First-principles data

formula; space group; system; functional; mean atomic volume [Å3/atom]
Pb5SSeTe3; I4mm; -0.8% axial strain in the [001] direction; PBE; 33